Calculated properties

At the scalar-relativistic r2SCAN level, a pair of neutral Ne and Pd atoms in vacuum (lowest unrestricted SCF solution located) shows a spin-squared expectation value ⟨S²⟩ at 0.5 Å of 0.00, a spin-squared expectation value ⟨S²⟩ at 0.6 Å of 0.24, a spin-squared expectation value ⟨S²⟩ at 0.7 Å of 0.00, a spin-squared expectation value ⟨S²⟩ at 0.8 Å of 0.00, a spin-squared expectation value ⟨S²⟩ at 0.9 Å of 0.00 and a spin-squared expectation value ⟨S²⟩ at 1 Å of 0.00.
According to scalar-relativistic r2SCAN, a pair of neutral Zn and I atoms in vacuum (lowest unrestricted SCF solution located) has a spin-squared expectation value ⟨S²⟩ at 0.3 Å of 0.75, a spin-squared expectation value ⟨S²⟩ at 0.35 Å of 0.75, a spin-squared expectation value ⟨S²⟩ at 0.4 Å of 0.75, a spin-squared expectation value ⟨S²⟩ at 0.45 Å of 3.76, a spin-squared expectation value ⟨S²⟩ at 0.5 Å of 3.75 and a spin-squared expectation value ⟨S²⟩ at 0.6 Å of 0.75.
According to scalar-relativistic r2SCAN, a pair of neutral Be and Ne atoms in vacuum (lowest unrestricted SCF solution located) has a spin-squared expectation value ⟨S²⟩ at 2 Å of 0.00, a spin-squared expectation value ⟨S²⟩ at 2.2 Å of 0.00, a spin-squared expectation value ⟨S²⟩ at 2.4 Å of 0.00, a spin-squared expectation value ⟨S²⟩ at 2.6 Å of 0.00, a spin-squared expectation value ⟨S²⟩ at 2.8 Å of 0.00 and a spin-squared expectation value ⟨S²⟩ at 3 Å of 0.00.
According to scalar-relativistic r2SCAN, an isolated pair of neutral Al and Cu atoms (lowest electronic state found, spin-unrestricted) has a spin-squared expectation value ⟨S²⟩ at 1.8 Å of 0.00 and a spin-squared expectation value ⟨S²⟩ at 2 Å of 0.00.
According to scalar-relativistic r2SCAN, a pair of neutral Ag and Tl atoms in vacuum (lowest unrestricted SCF solution located) has a spin-squared expectation value ⟨S²⟩ at 0.4 Å of 0.00, a spin-squared expectation value ⟨S²⟩ at 0.45 Å of 0.00, a spin-squared expectation value ⟨S²⟩ at 0.5 Å of 2.01, a spin-squared expectation value ⟨S²⟩ at 0.6 Å of 2.01, a spin-squared expectation value ⟨S²⟩ at 0.7 Å of 2.01 and a spin-squared expectation value ⟨S²⟩ at 0.8 Å of 2.01.
According to scalar-relativistic r2SCAN, a pair of neutral Nb and Sb atoms in vacuum (lowest unrestricted SCF solution located) has a spin-squared expectation value ⟨S²⟩ at 2.4 Å of 2.48.
According to scalar-relativistic r2SCAN, an isolated pair of neutral Si and Ba atoms (lowest electronic state found, spin-unrestricted) has a spin-squared expectation value ⟨S²⟩ at 0.6 Å of 2.01, a spin-squared expectation value ⟨S²⟩ at 0.7 Å of 6.01, a spin-squared expectation value ⟨S²⟩ at 0.8 Å of 6.02, a spin-squared expectation value ⟨S²⟩ at 0.9 Å of 6.02, a spin-squared expectation value ⟨S²⟩ at 1 Å of 6.03 and a spin-squared expectation value ⟨S²⟩ at 1.1 Å of 0.00.
According to scalar-relativistic r2SCAN, a pair of neutral Tc and Ir atoms in vacuum (lowest unrestricted SCF solution located) has a spin-squared expectation value ⟨S²⟩ at 0.35 Å of 1.41, a spin-squared expectation value ⟨S²⟩ at 0.4 Å of 2.00, a spin-squared expectation value ⟨S²⟩ at 0.45 Å of 2.02, a spin-squared expectation value ⟨S²⟩ at 0.5 Å of 6.01, a spin-squared expectation value ⟨S²⟩ at 0.6 Å of 12 and a spin-squared expectation value ⟨S²⟩ at 0.7 Å of 12.
According to scalar-relativistic r2SCAN, a pair of neutral Co and Te atoms in vacuum (lowest unrestricted SCF solution located) has a spin-squared expectation value ⟨S²⟩ at 0.7 Å of 0.76, a spin-squared expectation value ⟨S²⟩ at 0.8 Å of 0.76, a spin-squared expectation value ⟨S²⟩ at 0.9 Å of 0.76, a spin-squared expectation value ⟨S²⟩ at 1 Å of 0.76, a spin-squared expectation value ⟨S²⟩ at 1.1 Å of 0.76 and a spin-squared expectation value ⟨S²⟩ at 1.2 Å of 3.75.
At the scalar-relativistic r2SCAN level, a pair of neutral Sr and Cd atoms in vacuum (lowest unrestricted SCF solution located) shows a spin-squared expectation value ⟨S²⟩ at 3.5 Å of 0.00.
According to scalar-relativistic r2SCAN, an isolated pair of neutral Sn and Hg atoms (lowest electronic state found, spin-unrestricted) has a spin-squared expectation value ⟨S²⟩ at 2.6 Å of 2.01.
According to scalar-relativistic r2SCAN, a pair of neutral S and Ar atoms in vacuum (lowest unrestricted SCF solution located) has a spin-squared expectation value ⟨S²⟩ at 1.6 Å of 0.00, a spin-squared expectation value ⟨S²⟩ at 1.8 Å of 0.00, a spin-squared expectation value ⟨S²⟩ at 2 Å of 0.00, a spin-squared expectation value ⟨S²⟩ at 2.2 Å of 0.00, a spin-squared expectation value ⟨S²⟩ at 2.4 Å of 2.01 and a spin-squared expectation value ⟨S²⟩ at 2.6 Å of 2.01.